formula & case & theory & remark & solution energy per Ga, taking up β-Ga$_2$O$_3$ and giving off monoclinic HfO$_2$ [eV per Ga] & absolute change on doping in the vacuum-level difference between the two faces [eV] \\
\hline
free-standing Hf$_{0.5}$Zr$_{0.5}$O$_2$ slab (parent phase: monoclinic P21/c, orientation: (-111), cation layers: 6) & Hf and Zr in alternate planes, bare, doped with 2 Ga for Hf and 1 O vacancy per 44 Å² cell, dopants in the middle layers & r²SCAN+rVV10 & not checked against measurements & 1.320 & 0.13 \\